CaPd3B (No. 99) was studied in r²SCAN+rVV10, where its density of states within about 0.2 eV of the Fermi level equals 0.336 states/eV per atom. Na2Te5 (No. 12) was studied in PET-OMAD-S (machine-learned potential) (remark: doubtful: it relaxed to a cell whose proportions differ from the given one's by over 8%), where its bulk modulus equals 22 GPa. Within HISS, KGaO2 (potassium metagallate) (No. 33) (remark: doubtful) is found to have a hole mass (harmonic mean over directions) of 4.847 m_e. Within r2SCAN, RbCrS2 (R3m) (+2% biaxial strain in the (10-10) plane) is found to have a volume of 22 Å³ per atom. Within PBEsol+D3, SrAuZn2Ga (No. 107) is found to have a density of states within about 0.2 eV of the Fermi level of 0.493 states/eV per atom. AgGaC4N4 (No. 215) was studied in r2SCAN, where its density equals 1.988 g/cm³, its mean distance to the nearest neighbour equals 1.341 Å, its lattice constant a equals 6.173 Å and its mean distance from the Ga site to its 4 nearest neighbours equals 1.954 Å. Within PBEsol+DMFT, TiMnSb (P4/nmm) is found to have a largest lasting moment of a d shell in the paramagnet of 0.317 μB, a largest instantaneous moment of a d shell of 1.964 μB and a mass enhancement of the quasiparticles of 1.374. In2Ga3As4Sb (No. 8) was studied in LC-ωPBE, where its calculated band gap equals 5.3 eV. Within HSE06, MgGeAsP (No. 24) is found to have a calculated band gap of 2.0 eV. Na2AgBr3 (No. 71) (in the Na2AgCl3 lattice) was studied in HSE06, where its calculated smallest direct gap equals 4.465 eV. AcAgOSe (No. 129) ((110) in-plane biaxial strain of +0.5%) was studied in MACE-MPA-0+D3(BJ) (machine-learned potential), where its volume equals 20 Å³ per atom. Within optB88-vdW, Ti6InGaN2 (No. 225) is found to have a volume of 14 Å³ per atom.